First-principles data

Calculations on F6Hg3Os [C2/m] with r2SCAN+rVV10 yield a DOS at EF with SOC of 0.10 per eV per atom.